Calculated properties

When the Sr-Au-Sn compound SrAu2Sn2 [I4/mmm, no. 139] is calculated with DFT-r2SCAN, the NN Au–Au separation is 2.72 angstrom, the shortest Au–Sn distance is 2.82 angstrom and the shortest Sr–Au distance is 3.53 angstrom. When C12H6MnN2O4 [C2/c, no. 15] is calculated with r²SCAN+rVV10, the shortest C–H distance is 1.08 angstrom, the shortest C–O distance is 1.25 angstrom, the shortest C–N distance is 1.34 angstrom, the NN C–C separation is 1.39 angstrom and the shortest Mn–O distance is 2.12 angstrom.